Computed values

r2SCAN+rVV10 run on SrPt2Bi2 (P4/nmm, #129) finished: Re(ε) at 633 nm = -3.0, Im(ε) at 633 nm = 17